Compound & Space group & System & Method & Remark & Calculated bandgap energy [eV] & measured \\
\hline
Zr3TiO8 & I-42m & +1.6% biaxial strain in the (001) plane, other dimensions held & revM06 & - & 7.25 & - \\
orthorhombic Mn$_{2}$Ir$_{5}$Rh$_{5}$ & Pmmm, orthorhombic & - & vdW-DF-C09 & - & 0.00 & - \\
HfZr3Ni2Ge2Si2 & Cm & -4.5% biaxial strain in the (010) plane & DFT-PBEsol & - & 0.00 & - \\
rhombohedral ScInGaCrO$_{6}$ & R3, rhombohedral & - & r2SCAN+rVV10 & - & 2.31 & - \\
NiPdAuZn3 & I4/mmm & -0.75% biaxial strain in the (110) plane & DFT-HSE06 & - & 0.00 & - \\
Ca6In2O & Fm-3m & +2% biaxial strain in the (110) plane & HSE03 & - & 0.00 & - \\
monoclinic calcium pyroantimonate & P2$_{1}$, monoclinic & - & DFT-HSE06 & - & 2.08 & Ca2Sb2O7 (Imma): band gap = 4.02 eV \\
orthorhombic Ba$_{3}$Ti$_{2}$O$_{7}$ & Imm2, orthorhombic & -1% biaxial strain in the (010) plane & DFT-HSE06 & - & 3.48 & - \\
tetragonal KNaMnH$_{6}$ & P4/nmm, tetragonal & - & AM05 & - & 1.99 & - \\
L12-ordered CrPt$_{3}$ & - & +3% biaxial strain in the (110) plane & PBEsol+DMFT & - & 0.00 & - \\
trigonal Cr$_{4}$ZrSe$_{8}$ & P$\bar{3}$m1, trigonal & no spin & DFT-HSE06 & - & 0.00 & - \\
orthorhombic BaYb$_{2}$NiO$_{5}$ & Immm, orthorhombic & -0.75% uniaxial strain along [001] & DFT-HSE06 & 4f levels left out & 3.32 & - \\
rhombohedral HgMoF$_{6}$ & R$\bar{3}$, rhombohedral & - & DFT-PBEsol & doubtful & 0.70 & - \\
AmNTe & P4/nmm & - & r2SCAN+D3(BJ) & - & 0.00 & - \\
rhombohedral CdInAsS & R3m, rhombohedral & - & DFT-HSE06 & - & 0.91 & - \\
tetragonal Mg$_{2}$Ti$_{2}$Ir$_{2}$InAl & P$\bar{4}$m2, tetragonal & - & DFT-HSE06 & - & 1.24 & - \\
TiSOCl6 & P-1 & - & HSEsol & - & 3.63 & - \\
rhombohedral KNaSr$_{2}$Cl$_{6}$ & R3, rhombohedral & -2.4% biaxial strain in the (10-10) plane & LC-ωPBE & - & 12.00 & - \\
Mn3Sn & Fm-3m & -4.5% uniaxial strain along [001] & OFR2 & not the ground state & 0.00 & unstrained Mn3Sn (P63/mmc): band gap = 0 eV (a metal, no gap) \\
trigonal CdZrN$_{2}$ & P3m1, trigonal & - & DFT-HSE06 & - & 2.41 & - \\
AsCl3 & R-3 & at 1.5 GPa & rev-vdW-DF2 & - & 3.15 & - \\
cubic Li$_{3}$SeH & Pm$\bar{3}$m, cubic & +1% biaxial strain in the (111) plane & DFT-HSE06 & - & 4.43 & - \\
hexagonal GdSH & P$\bar{6}$m2, hexagonal & - & DFT-PBEsol & - & 0.50 & - \\
trigonal MgCdZn$_{4}$O$_{6}$ & P3m1, trigonal & - & TASK & - & 1.46 & - \\
Ir2CoPdSi2 & P3m1 & -3% biaxial strain in the (0001) plane, other dimensions held & HSEsol & - & 0.00 & - \\
C15 ZrCr$_{2}$ & Fd$\bar{3}$m, cubic & - & LDA+SOC & - & 0.00 & - \\
trigonal Al$_{2}$B$_{2}$P$_{3}$N & P3m1, trigonal & - & DFT-HSE06 & doubtful & 0.31 & - \\
orthorhombic ScZr$_{2}$Au$_{3}$Al$_{3}$ & Amm2, orthorhombic & +2% biaxial strain in the (001) plane, other dimensions held & DFT-HSE06 & - & 0.00 & - \\
Ta5WMo4 & P4/mmm & - & HISS & - & 0.00 & - \\
paraguanajuatite (bismuth(III) selenide) & - & +0.5% uniaxial strain along [11-20] & HSE06+D3 & - & 0.91 & unstrained Bi2Se3 (rhombohedral, R-3m): band gap = 0.3 eV (single crystal) \\
rhombohedral Ba$_{2}$SBr$_{2}$ & R$\bar{3}$m, rhombohedral & - & DD-RSH-CAM & - & 5.38 & - \\
hexagonal FePb & P6/mmm, hexagonal & - & MS2 & - & 0.00 & - \\